Calculated properties

Compound  Theory  Remark  Result
amorphous As<sub>0.41</sub>Sb<sub>0.18</sub>Te<sub>0.275</sub>Se<sub>0.135</sub>  r2SCAN+D3  a learned potential made the glass  formation energy 0.0414 eV atom⁻¹
amorphous Si<sub>0.37</sub>B<sub>0.34</sub>Y<sub>0.29</sub>O<sub>1.685</sub>  r²SCAN  a learned potential made the glass  static dielectric constant ε<sub>0</sub> 8.25
amorphous SiAlO<sub>x</sub>N<sub>y</sub> (Si:Al = 87:13, O:N = 77:23)  a learned potential  -  dens. 2.493 g cm⁻³; atomic number density ρ<sub>0</sub> 74.79 atoms/nm³; mean cationic coordination number 4.007
amorphous Si83La17 oxide  HSE  a learned potential made the glass  computed energy gap including band tails 6.00 eV
amorphous In<sub>0.07</sub>Ge<sub>0.15</sub>As<sub>0.12</sub>Se<sub>0.66</sub>  r²SCAN  a learned potential made the glass  static dielectric constant ε<sub>0</sub> 9.90
amorphous Al<sub>0.4</sub>Hf<sub>0.3</sub>Ta<sub>0.3</sub>O<sub>1.95</sub>  r2SCAN with HSE06's shift  a learned potential made the glass  computed optical band gap (Tauc) 5.03 eV; index of refraction at 633 nm 1.967
amorphous Hf40Zr31La29 oxide  r2SCAN with HSE06's shift  a learned potential made the glass  computed optical band gap (Tauc) 5.37 eV; index of refraction at 633 nm 2.103
amorphous Al83Sc17 oxide  r2SCAN with HSE06's shift  a learned potential made the glass  computed optical band gap (Tauc) 5.97 eV; index of refraction at 633 nm 1.750
amorphous Co63Fe24Y7Ta6  r²SCAN  a learned potential made the glass  dens. 8.723 g cm⁻³; average coordination number Z 12.4; average bond length 2.629 Å; formation energy 0.0507 eV atom⁻¹
amorphous Si56Al25Zr19 oxide  r²SCAN  a learned potential made the glass  static dielectric constant ε<sub>0</sub> 6.88
amorphous Si<sub>0.71</sub>Na<sub>0.29</sub>O<sub>1.565</sub>  r2SCAN with HSE06's shift  a learned potential made the glass  computed optical band gap (Tauc) 6.09 eV; index of refraction at 633 nm 1.484
amorphous Si<sub>0.42</sub>Hf<sub>0.32</sub>Ge<sub>0.26</sub>O<sub>2</sub>  r2SCAN+rVV10  a learned potential made the glass  dens. 4.628 g cm⁻³; modulus of elasticity 66.9 GPa; mean cationic coordination number ⟨CN⟩ 4.55; average bond length 1.826 Å; formation energy -2.83 eV atom⁻¹
amorphous Si<sub>0.51</sub>Mg<sub>0.23</sub>Al<sub>0.21</sub>B<sub>0.05</sub>O<sub>1.64</sub>  r2SCAN+rVV10  a learned potential made the glass  dens. 2.588 g cm⁻³; modulus of elasticity 87.1 GPa; mean cationic coordination number ⟨CN⟩ 4.18; average bond length 1.755 Å; formation energy -3.00 eV atom⁻¹
amorphous In<sub>0.4</sub>Sn<sub>0.37</sub>Zn<sub>0.23</sub>O<sub>1.57</sub>  r2SCAN with HSE06's shift  a learned potential made the glass  index of refraction at 633 nm 2.112
amorphous In<sub>0.85</sub>Ge<sub>0.08</sub>Zn<sub>0.07</sub>O<sub>1.505</sub>  r2SCAN+rVV10  a learned potential made the glass  dens. 6.612 g cm⁻³; modulus of elasticity 106 GPa; mean cationic coordination number ⟨CN⟩ 5.40; average bond length 2.123 Å; formation energy -1.77 eV atom⁻¹
amorphous Y30Al26Ta26Ba18 oxide  r2SCAN with HSE06's shift  a learned potential made the glass  computed optical band gap (Tauc) 5.27 eV; index of refraction at 633 nm 1.907